Calculated properties

Q: What does r²SCAN ΔSCF on r²SCAN+rVV10 geometries give for an F atom (bonded to Ta, and to Al of the surface) of intact adsorbed TaF5 on a-Al2O3 with OH coverage of 7.2 nm⁻² (surface coverage 0.90 nm⁻²) (remark: not checked against measurements; one small patch, and a learned potential made the glass; the surface is metastable, as it has a lower form; a bond of the surface opens)?
A: The ΔBE F 1s vs. gaseous TaF5 reference averaged over 5 F atoms bonded to Ta is -2.88 eV, the initial-state part of the F 1s BE shift, referenced to F bonded to Ta in gaseous TaF5, mean over 5 such atoms is -2.15 eV and the final-state component of the F 1s core-level shift (CLS) vs. F bonded to Ta in gas-phase TaF5, mean of 5 such atoms is -0.73 eV.

Task: estimate the RPBE ΔSCF on r²SCAN+rVV10 geometries result for an F atom (bonded to C; one of 6 alike) of intact adsorbed hexafluoroacetylacetone (enol) on pristine NiSi(010) in the Pnma setting with b as the smallest lattice parameter (surface coverage 0.89 nm⁻²) (remark: not checked against measurements; the thin slab distorts; the surface is metastable, as it has a lower form).
Answer: core-level F 1s binding-energy shift (relative to F bonded to C in gaseous Hhfac, a mean over 6 such atoms, after adding the adsorbate-free surface's work function) -2.00 eV

Q: What does r²SCAN ΔSCF on r²SCAN+rVV10 geometries give for an F atom (bonded to 2 Hf of the surface) of reacted F2 (split into 2 × F (on Hf)) on clean monoclinic HfO2(001) slab (surface coverage 0.95 nm⁻²) (remark: not checked against measurements; the surface is metastable, as it has a lower form; other products may be lower)?
A: The F 1s BE shift (reference: F attached to F in F2 vapor) is -5.67 eV, the initial-state (IS) contribution to the F 1s core-electron binding energy (CEBE) shift from F bound to another F atom in gaseous F2 is -2.77 eV and the F 1s final-state shift with respect to F bound to F in gas-phase F2 is -2.90 eV.